{"compound": "amorphous form of InGaZnO₄", "system": "O atom (bonded to 1 In and 2 Ga; 3.82 Å from the defect) at interstitial H (charge +1; as a hydroxyl; nearest metals In at 2.4 Å, Zn at 2.5 Å, Zn at 2.6 Å, In at 2.6 Å and Ga at 2.7 Å)", "method": "HSE06 on r2SCAN geometries", "remark": "such values missed their lab check; a learned potential made the glass", "NQCC C_Q for ¹⁷O [MHz]": 5.31}
{"compound": "reaction Ru(CH2CHCHCH2)(CO)3(g) + 11/2 O2(g) → Ru(s) + 4 CO2(g) + 3 CO(g) + 3 H2O(g)", "method": "ωB97M-V with measured sublimation enthalpies", "remark": "this method missed its lab check", "ΔH(298 K) of reaction [eV]": -23.15}
{"compound": "amorphous indium gallium zinc oxide with an atomic ratio of In:Ga:Zn = 2:1:3", "system": "O atom (bonded to 3 In and 1 Zn; 2.80 Å from the defect) at an O vacancy holding one H (charge +1; as H on metal; the missing O was bonded to 2 In and 1 Zn; nearest metals Zn at 1.8 Å, In at 2.0 Å, In at 2.3 Å, In at 3.3 Å and Zn at 3.5 Å)", "method": "r²SCAN", "remark": "not checked against measurements; a learned potential made the glass; without the cell's charged background, about 0.2 eV higher per unit of positive charge; with the core hole its sign may differ", "ΔE_B(O 1s, initial state) with respect to the pristine-film O average [eV]": -0.01, "defect-induced initial-state shift in the O 1s binding energy of the same atom [eV]": 0.18}
{"compound": "gas-phase dissociative electron attachment e⁻ + GaMe2(OSiH3) → GaMe2⁻ + SiH3O", "method": "ωB97M-V//ωB97X-D3(BJ)", "remark": "not checked against measurements", "thermodynamic threshold energy at 0 K [eV]": 3.90}